{"formula": "BCl3 on unpassivated CoSi2(111), Si-Co-Si trilayer-terminated", "case": "coverage 0.91 per nm², reacted: split into BCl2 (on Co and Si) and Cl (on Co and Si), 1 B-Cl bond opened", "xc": "rev-vdW-DF2", "remark": "not checked against measurements; other products may be lower", "energy change on reactive adsorption of the gas-phase molecule (negative if exothermic) [eV]": -1.05}